Computed values

compound & symmetry & system & functional & remark & result \\
\hline
freestanding (101)-oriented tetragonal Hf$_{0.5}$Zr$_{0.5}$O$_2$ (P42/nmc) thin film with a thickness of 5 cation layers & - & indexed on a 3.6 × 3.6 × 5.2 Å cell, Hf and Zr in alternate planes, with 1 HF taken up on each face per 45 Å² cell & PBEsol on r²SCAN+rVV10 geometries & not checked against measurements; sensitive to the arrangement of H & magnitude of the difference between its faces' vacuum levels 0.08 eV \\
NO adsorbed on Si(100)-(2×1), with one F on each dimer atom & - & coverage 0.85 per nm², intact & ωB97M-V//r²SCAN+rVV10 & not checked against measurements; at best metastable, as a reacted form is lower in r2SCAN+rVV10 & adsorption energy (negative if bound) -0.24 eV \\
wurtzite AlN & P63mc & O on N's site next to Si on Al's site, charge 0, atom: Si with 3 N at 1.83 to 1.86 Å, part of the defect & DFT-r2SCAN & - & Bader charge of Si (ground state) 1.67 e \\
CH$_3$CH(CH$_3$)O group transfer from adsorbed Al(CH$_3$CH(CH$_3$)O)I2 to the Al-terminated Al$_3$Ti(110) surface leaving adsorbed AlI$_2$ & - & - & r²SCAN+rVV10//rev-vdW-DF2 & this method puts whole depositions too far uphill & reaction energy (each species adsorbed separately) 0.43 eV \\
gas-phase reaction Ti(NEt2)4 + H2 → TiH(NEt2)3 + HNEt2 & - & - & transition-state theory on ωB97M(2)//PBE0-D3(BJ) & not checked against measurements & log10 of the rate per molecule in s⁻¹ under 100 Pa of the co-reactant (200 °C) -9.8; log10 of the rate per molecule in s⁻¹ under 100 Pa of the co-reactant (300 °C) -7.6; log10 of the rate per molecule in s⁻¹ under 100 Pa of the co-reactant (400 °C) -6.0 \\
Ag6 cluster adsorbed on clean ZrN(100) & - & lowest form found, unreacted with the surface & r²SCAN+rVV10 & this method missed its lab check; a larger cell may hold a lower, longer shape; the program warned about an electronic state & energy to detach one atom as an isolated adatom 0.67 eV \\
α-germanium & - & substitutional oxygen, with the pure elements as reservoirs & r²SCAN with HSE06 band edges & an unsure finite-size correction; not checked against measurements & formation energy with Fermi level in mid gap 0.28 eV; most stable charge with Fermi level in mid gap -1 e \\
amorphous InGaZnO4 (cooled at 3 K/ps) & - & O atom (bonded to 1 Ga and 2 Zn at 1.80 to 1.92 Å), defect-free, quenched sample 2 & LAK on r²SCAN geometries & such values missed their lab check; a learned potential made the glass & quadrupole coupling C_Q of ¹⁷O 3.61 MHz \\
reaction Mo(PhEt)2(g) → Mo(s) + 2 cyclo[C(CHCH2)CHCHCHCHCH](g) + 2 H2(g) & - & PhEt: ethylbenzene & ωB97M-V with measured sublimation enthalpies & this method missed its lab check & reaction enthalpy at 298 K 0.65 eV \\
reaction ScCp2* → Sc(cyclo[CCHCHCHCH])(Cp)* + H* on Al/Sc-terminated Al3Sc(111) & - & - & r²SCAN+rVV10//rev-vdW-DF2 & this method puts whole depositions too far uphill & reaction energy (each species adsorbed separately) -0.52 eV \\
the gas-phase reaction RhCp(C2Me2)(CO) → RhCp(C2Me2) + CO & - & C2Me2: 2-butyne & ωB97M-V//PBE0-D3(BJ) & not checked against measurements & bond dissociation enthalpy at 298 K 112.7 kJ/mol; Gibbs energy of reaction at 298 K and 1 bar 66 kJ/mol; Gibbs energy of reaction at 500 K and 1 bar 35 kJ/mol; Gibbs energy of reaction at 700 K and 1 bar 6 kJ/mol \\
gas-phase dissociation AlH(SiMe3)⁺ → AlH⁺ + SiMe3 & - & - & ωB97M-V//ωB97X-D3(BJ) & not checked against measurements & dissociation energy at 0 K 3.71 eV \\
monoanion [Si(C$_4$H$_4$O$_5$)(OH)$_3$]⁻ in water solution & - & trigonal bipyramidal, singlet, ligand bound by 1 alcohol O and 1 carboxyl O, protonated at carboxyl O; ligand, in any protonation state: L-malate & B3LYP-D4/C-PCM with no outer waters & - & highest harmonic wavenumber 3826 cm-1 \\
SiO$_2$ (amorphous, low density) & - & one Xe atom, at one cell's bottleneck, in a ring of 10 Si and 10 O atoms, centred 2.04 Å from the nearest atom of the undisturbed glass, closest contact Xe to O 2.93 Å, at the transition state & r²SCAN+rVV10 & the glass is a bond-switching model & harmonic wavenumber of the guest with the glass held still (highest mode) 130 cm-1; harmonic wavenumber of the guest with the glass held still (2nd highest mode) 90 cm-1 \\
monoclinic hafnium(IV) oxide & P2$_1$/c, No. 14 & gold incorporated on the hafnium sublattice, net spin 0 μB at charge -3 and 1 μB at charge -4 & HISS & it has rearranged away from the named sites; one charge is never the lowest (negative U); such values missed their lab check & vertical photoionization energy (electron release from charge -4) 2.41 eV \\
amorphous oxide with a metal composition of In:Ga:Zn = 1:1:4 & - & O atom (neighbours Ga at 1.86 Å (which has 4 O), Ga at 1.91 Å (4 O), Zn at 2.06 Å (4 O)), defect-free, quenched sample 3, 1 eV broadening, energy scale calibrated to ZnO's measured peak & r²SCAN with a full core hole & such values missed their lab check; a learned potential made the glass & onset of the O K-edge absorption (where the cross-section reaches 0.25 Mb) 532.76 eV; centroid of the O K-edge absorption (over 528 to 548 eV) 538.27 eV; peak energy of the O K-edge absorption (1st of 2 peaks) 534.7 eV; peak energy of the O K-edge absorption (2nd of 2 peaks) 537.4 eV \\
Rh(acac)(cod) adsorbed on Rh(111) precovered with 0.6 acac per nm² & - & 1.57 nm² cell, acac: acetylacetonate, cod: 1,5-cyclooctadiene & r²SCAN+rVV10//rev-vdW-DF2 & the same calculation in rev-vdW-DF2 missed its lab check on clean surfaces; the slab's lower magnetic state isn't used & adsorption energy (negative if bound) -3.34 eV; change in adsorption energy from the clean surface (positive if weaker) 0.03 eV \\
ZnSe (zinc monoselenide) & F$\bar{4}$3m, No. 216 & substitutional Te solute on the Se site at a coherent (111) twin boundary, a rotation twin, charge 0 & PBEsol on r²SCAN geometries & not checked against measurements & segregation energy (on the site nearest the fault plane, negative if bound) -0.004 eV \\
CF* → C* + F* on Ru(0001) & - & - & harmonic transition-state theory on RPBE//rev-vdW-DF2 & - & log10 of the forward rate constant in s⁻¹ (200 °C) 2.1; log10 of the forward rate constant in s⁻¹ (300 °C) 4.0; log10 of the forward rate constant in s⁻¹ (400 °C) 5.4; log10 of the backward rate constant in s⁻¹ (300 °C, per site at unit coverages) 2.1 \\
gaseous WF & - & name: tungsten monofluoride & B2GP-PLYP-D3(BJ)//ωB97X-D3(BJ) & not checked against measurements & vertical electron affinity 1.23 eV; adiabatic electron affinity 1.24 eV; anion vertical detachment energy 1.28 eV \\
isolated neutral Co–As diatomic system & - & lowest electronic state found, spin-unrestricted & scalar-relativistic r²SCAN & spin-contaminated, so the true ground state's may differ & net number of unpaired spins (1 Å apart) 2; net number of unpaired spins (1.8 Å apart) 2 \\
amorphous TiO2 with 4.1 OH per nm² & - & reaction Ru(tmm)(CO)3 → Ru(tmm)(CO)2* + CO (Ru(tmm)(CO)3 = tricarbonyl(trimethylenemethane)ruthenium) at a full inhibitor layer of ethanol (bound by EtOH + OH* → C2H5O* + H2O; 4.1 per nm²), less one molecule per cell,, 1.46 nm² cell, gas at 10 Pa & transition-state theory on optB88-vdW//r²SCAN+rVV10 & not checked against measurements; an unconfirmed saddle; one patch of a glass that a learned potential made; with estimated vibrations & log10 of the net rate per site in s⁻¹, ignoring competing reactions (150 °C) -11.2; log10 of the net rate per site in s⁻¹, ignoring competing reactions (250 °C) -9.2; log10 of the net rate per site in s⁻¹, ignoring competing reactions (350 °C) -7.9 \\
1,5-cyclooctadiene adsorbed on bare Cu(111) & - & coverage 1.14 per nm², intact & r²SCAN+rVV10 & - & deformation energy of the surface 0.03 eV; deformation energy of the adsorbate 0.05 eV; interaction energy of the deformed adsorbate and surface -1.00 eV; nonlocal dispersion term of the adsorption energy -0.60 eV \\
RuO$_4$(ads) on RuAl(100) (Al-term., 4.7 C$_2$H$_5$/nm² preadsorbed) & - & 1.07 nm² cell & RPBE//rev-vdW-DF2 & the same calculation in rev-vdW-DF2 missed its lab check on clean surfaces; the layer rearranges into a higher form than its reference, and a lower one may exist; the surface itself rearranges & change in adsorption energy from the clean surface (positive if weaker) 2.67 eV \\